Nb (space group #229), substitutional Cr impurity, 1 of 32 replaced / BEEF-vdW / density of states within about 0.4 eV of the Fermi level 1.446 states/eV per atom
intermetallic Sr3Pd7In2 (space group #12), neutral Pd monovacancy (6-fold site), simulation box of 36 atoms / DFT (r2SCAN) / density of states within about 0.4 eV of the Fermi level 0.420 states/eV per atom
titanium molybdenum nitride TiMoN (space group #129) / BEEF-vdW / density of states within about 0.4 eV of the Fermi level 0.598 states/eV per atom
intermetallic ScMnPb (space group #129) / DFT (PBEsol) / density of states within about 0.4 eV of the Fermi level 0.863 states/eV per atom / spin polarisation near the Fermi level -13.06 % / shear modulus (Hill average) 35.37 GPa / Young's modulus (Hill average) 93.18 GPa / elastic constant C11 126.5 GPa / elastic constant C12 83.14 GPa